Computed values

| Formula | Case | Functional | Remark | Stable charge q between the valence and conduction band edges of a-InGa3Zn2O8 [e] |
|---|---|---|---|---|
| Al on Ga's site with added H near the interface of amorphous Al2O3 on amorphous InGa3Zn2O8 | 2.1 Å into the amorphous InGa3Zn2O8 from interface 1 | r²SCAN | one site in one model; shallow levels aren't counted | 1 |
| vacant O site near the boundary between non-crystalline HfO2 and non-crystalline InGa3Zn2O8 | 1.0 Å from interface 1 in a-HfO2, coordinated by 3 Hf | r²SCAN | one site in one model; shallow levels aren't counted; includes a wider rearrangement of the stack; a lower structure may be missing | 2 |